With HSE06+D3(BJ), we obtain for Na3AsSe4 in I-43m, cubic (constrained to the Na3PSe4 lattice) a calculated direct gap Eg,dir of 1.287 eV.